Calculated properties

Crystal	Symmetry	Method	Average self-force constant of Nb [N/m]	Average self-force constant of O [N/m]	Average self-force constant of F [N/m]
NbOF3	Aem2	r2SCAN+rVV10	628	263	151